Calculated properties

## gas-phase ion-pair formation e⁻ + SeMePh → SeMe⁻ + Ph⁺ + e⁻
PBE0-D3(BJ)//ωB97X-D3(BJ) results
remark: not checked against measurements
thermochemical threshold at 0 K: 9.73 eV

## gas-phase ion-pair formation e⁻ + BCl2(hfac) → BCl2⁺ + hfac⁻ + e⁻, hfac: hexafluoroacetylacetonato
ωB97M-V//ωB97X-D3(BJ) results
remark: not checked against measurements
thermochemical threshold at 0 K: 8.76 eV

## the gas-phase dissociative electron attachment e⁻ + Fe(CO)4(PF3) → Fe(CO)4⁻ + PF3
ωB97M-V//ωB97X-D3(BJ) results
remark: not checked against measurements; the double hybrid and the other functionals disagree
thermochemical threshold at 0 K: -0.52 eV

## gas-phase dissociative electron attachment e⁻ + NbCl5(SMe2) → NbCl5⁻ + Me2S
r²SCAN-D4//ωB97X-D3(BJ) results
remark: not checked against measurements
thermochemical threshold at 0 K: -2.13 eV

## gas-phase dissociative electron attachment e⁻ + MgCl(NEtMe) → Mg(NEtMe) + Cl⁻
CCSD(T)//ωB97X-D3(BJ) results
remark: not checked against measurements
thermochemical threshold at 0 K: 1.37 eV

## gas-phase dissociative ionization e⁻ + NbF5(SMe2) → NbF4(SMe2) + F⁺ + 2 e⁻
ωB97M-V//ωB97X-D3(BJ) results
remark: not checked against measurements
thermochemical threshold at 0 K: 22.72 eV

## gas-phase dissociative ionization e⁻ + Zn(dmp)2 → Zn(dmp)⁺ + dmp + 2 e⁻, dmp: 3-dimethylaminopropyl
ωB97M-V//ωB97X-D3(BJ) results
remark: not checked against measurements
thermochemical threshold at 0 K: 9.02 eV

## the gas-phase dissociative ionization e⁻ + SbCl2(NEtMe) → SbCl2⁺ + NEtMe + 2 e⁻
PBE0-D3(BJ)//ωB97X-D3(BJ) results
remark: not checked against measurements
thermochemical threshold at 0 K: 10.61 eV

## the gas-phase dissociative ionization e⁻ + MnCp(CO)2(OH2) → MnCp(CO)(OH2) + CO⁺ + 2 e⁻
B2GP-PLYP-D3(BJ)//ωB97X-D3(BJ) results
remark: not checked against measurements; the double hybrid and the other functionals disagree; a ground state's spin is unsure; spin-contaminated
thermochemical threshold at 0 K: 16.61 eV

## gas-phase dissociative ionization e⁻ + ReO2(NMe2) → ReO2 + NMe2⁺ (rearranged) + 2 e⁻
r²SCAN-D4//ωB97X-D3(BJ) results
remark: not checked against measurements
thermochemical threshold at 0 K: 10.33 eV

## gas-phase dissociative ionization e⁻ + Fe(iPr-amd)2 → Fe(iPr-amd)⁺ + iPr-amd + 2 e⁻, iPr-amd: N,N'-diisopropylacetamidinato
PBE0-D3(BJ)//ωB97X-D3(BJ) results
remark: not checked against measurements
thermochemical threshold at 0 K: 9.88 eV

## the gas-phase dissociative electron attachment e⁻ + RuH(hfac)(CO)2 → RuH(CO)2⁻ + hfac, hfac: hexafluoroacetylacetonato
PBE0-D3(BJ)//ωB97X-D3(BJ) results
remark: not checked against measurements
thermochemical threshold at 0 K: 3.05 eV

## the gas-phase dissociative ionization e⁻ + As(NH2)(OtBu)2 → As(OtBu)2 + NH2⁺ + 2 e⁻
B2GP-PLYP-D3(BJ)//ωB97X-D3(BJ) results
remark: not checked against measurements
thermochemical threshold at 0 K: 14.12 eV

## gas-phase ion-pair formation e⁻ + MnCp(CO)2(CNMe) → MnCp(CO)2⁺ + CNMe⁻ (as loosely held pieces) + e⁻, CNMe: methyl isocyanide
ωB97M-V//ωB97X-D3(BJ) results
remark: not checked against measurements; far from the other functionals; the double hybrid and the other functionals disagree; a ground state's spin is unsure
thermochemical threshold at 0 K: 8.58 eV

## gas-phase dissociative ionization e⁻ + W(CO)4(PMe3) → W(CO)3(PMe3) + CO⁺ + 2 e⁻
ωB97M-V//ωB97X-D3(BJ) results
remark: not checked against measurements
thermochemical threshold at 0 K: 16.10 eV

## gas-phase ion-pair formation e⁻ + RhCp(vtms)(CO) → Rh(vtms)(CO)⁺ (rearranged) + Cp⁻ + e⁻, vtms: vinyltrimethylsilane
B2GP-PLYP-D3(BJ)//ωB97X-D3(BJ) results
remark: not checked against measurements
thermochemical threshold at 0 K: 8.50 eV

## gas-phase ion-pair formation e⁻ + SiCl3(NHtBu) → SiCl2(NHtBu)⁺ + Cl⁻ + e⁻
CCSD(T)//ωB97X-D3(BJ) results
remark: not checked against measurements
thermochemical threshold at 0 K: 7.85 eV

## gas-phase dissociative ionization e⁻ + InMe(SMe) → InMe + SMe⁺ (rearranged) + 2 e⁻
CCSD(T)//ωB97X-D3(BJ) results
remark: not checked against measurements
thermochemical threshold at 0 K: 9.39 eV

## gas-phase dissociative electron attachment e⁻ + SiMe3(NHtBu) → SiMe3⁻ + NHtBu
CCSD(T)//ωB97X-D3(BJ) results
remark: not checked against measurements
thermochemical threshold at 0 K: 3.49 eV

## gas-phase dissociative ionization e⁻ + SeMe(tBu) → SeMe⁺ + tBu + 2 e⁻
B2GP-PLYP-D3(BJ)//ωB97X-D3(BJ) results
remark: not checked against measurements
thermochemical threshold at 0 K: 11.25 eV

## gas-phase dissociative ionization e⁻ + Cu(nacnac)(CNMe) → Cu(nacnac) + CNMe⁺ + 2 e⁻, CNMe: methyl isocyanide, nacnac: N,N'-dimethyl-2,4-pentanediiminato
ωB97M-V//ωB97X-D3(BJ) results
remark: not checked against measurements
thermochemical threshold at 0 K: 12.79 eV

## gas-phase ion-pair formation e⁻ + YH(NMe2)2 → YH(NMe2)⁻ + NMe2⁺ (rearranged) + e⁻
PBE0-D3(BJ)//ωB97X-D3(BJ) results
remark: not checked against measurements
thermochemical threshold at 0 K: 8.77 eV

## the gas-phase ion-pair formation e⁻ + CrCpF → CrCp⁺ + F⁻ + e⁻
PBE0-D3(BJ)//ωB97X-D3(BJ) results
remark: not checked against measurements
thermochemical threshold at 0 K: 8.60 eV

## the gas-phase dissociative ionization e⁻ + LaCp2(SiH3) → LaCp(SiH3) + Cp⁺ + 2 e⁻
B2GP-PLYP-D3(BJ)//ωB97X-D3(BJ) results
remark: not checked against measurements
thermochemical threshold at 0 K: 12.82 eV

## gas-phase dissociative electron attachment e⁻ + YH(OiPr)2 → YH(OiPr)⁻ + OiPr
ωB97M-V//ωB97X-D3(BJ) results
remark: not checked against measurements
thermochemical threshold at 0 K: 4.25 eV

## gas-phase dissociative electron attachment e⁻ + WCl5(OtBu) → WCl4(OtBu)⁻ + Cl
r²SCAN-D4//ωB97X-D3(BJ) results
remark: not checked against measurements
thermochemical threshold at 0 K: 0.21 eV

## gas-phase dissociative ionization e⁻ + Pt(CO)3(SMe2) → Pt(CO)2(SMe2) + CO⁺ + 2 e⁻
PBE0-D3(BJ)//ωB97X-D3(BJ) results
remark: not checked against measurements
thermochemical threshold at 0 K: 14.79 eV

## gas-phase ion-pair formation e⁻ + Ru(NH2)(hfac)(CO)2 → Ru(hfac)(CO)2⁺ + NH2⁻ + e⁻, hfac: hexafluoroacetylacetonato
r²SCAN-D4//ωB97X-D3(BJ) results
remark: not checked against measurements
thermochemical threshold at 0 K: 10.15 eV

## gas-phase dissociative ionization e⁻ + SiI(NMe2)2 → SiI(NMe2)⁺ + NMe2 + 2 e⁻
CCSD(T)//ωB97X-D3(BJ) results
remark: not checked against measurements
thermochemical threshold at 0 K: 10.27 eV

## gas-phase dissociative ionization e⁻ + SnH3(hmds) → SnH2(hmds) + H⁺ + 2 e⁻, hmds: bis(trimethylsilyl)amido
B2GP-PLYP-D3(BJ)//ωB97X-D3(BJ) results
remark: not checked against measurements
thermochemical threshold at 0 K: 16.63 eV

## gas-phase dissociative electron attachment e⁻ + ScEt2(NH2) → ScEt2 + NH2⁻
PBE0-D3(BJ)//ωB97X-D3(BJ) results
remark: not checked against measurements
thermochemical threshold at 0 K: 3.76 eV

## gas-phase dissociative electron attachment e⁻ + ScCl2(OSiMe3) → ScCl(OSiMe3)⁻ + Cl
ωB97M-V//ωB97X-D3(BJ) results
remark: not checked against measurements
thermochemical threshold at 0 K: 4.07 eV